{"compound": "amorphous SiO2 film surface with an areal OH density of 4.1/nm²", "system": "methoxo(methyl)bis(methylcyclopentadienyl)hafnium adsorbed on a full inhibitor layer of trimethoxy(propyl)silane (bound by Si(nPr)(OMe)3 + H* → SiC5H13O2* + CH4O; 2.8 per nm²), less one molecule per cell,, supercell area 1.45 nm², p_gas = 10 Pa", "method": "transition-state theory on r2SCAN+rVV10", "remark": "not checked against measurements; one patch of a glass that a learned potential made; the slab has a lower form; with estimated vibrations", "log10 of the equilibrium fractional coverage by the intact molecule, ignoring reactions (250 °C)": -7.3}
{"compound": "clean (0001) surface of ruthenium", "system": "(1-ethyl-1,4-cyclohexadiene)(ethylbenzene)ruthenium adsorbed on a full inhibitor layer of aniline (bound by aniline → C6H6N* + ½ H2; 1.9 per nm²), less one molecule per cell,, supercell area 1.57 nm², p_gas = 10 Pa", "method": "transition-state theory on r2SCAN+rVV10", "remark": "not checked against measurements; with estimated vibrations", "log10 of the equilibrium fractional coverage by the intact molecule, ignoring reactions (250 °C)": 0.0}
{"compound": "amorphous Si3N4 with 4.3 NH2 and 4.3 NH per nm², carrying the product of Ru(dmbd)(CO)3 → Ru(dmbd)(CO)2* + CO", "system": "H2 adsorbed, supercell area 1.16 nm², p_gas = 10 Pa", "method": "transition-state theory on rev-vdW-DF2//r2SCAN+rVV10", "remark": "not checked against measurements; one patch of a glass that a learned potential made; the slab has a lower form", "log10 of the equilibrium fractional coverage by the intact molecule, ignoring reactions (250 °C)": -8.0}